First-principles data

α-quartz SiO<sub>2</sub>(0001), fully dehydroxylated, Si–O–Si bridged, etch step (*O)2SiF2 + HCl(g) → (*O)SiClF2 + *OH (HCl breaking the Si-O back bond; once the site has reacted with 2 HF), 1.44 nm² cell | r²SCAN+rVV10 (remark: this method missed its lab check on barriers) | activation energy E<sub>a</sub> with respect to the adsorbed reactant state 1.18 eV | ΔE<sub>TS</sub> vs. isolated reactants 0.95 eV | ΔE‡_rev 0.79 eV | overall reaction barrier, taken as the greatest climb from any state to one after it 1.18 eV
H-covered Ge(111) with one adatom bound to each topmost Ge, etch step (*Ge)SiHCl2 → *GeH + SiCl2(g) (SiCl2 leaving), 1.25 nm² cell | rev-vdW-DF2//r²SCAN+rVV10 (remark: r2SCAN+rVV10 missed its lab check on barriers) | E<sub>act</sub> 1.92 eV | overall reaction barrier, taken as the greatest climb from any state to a later one on the energy profile including desorption 1.92 eV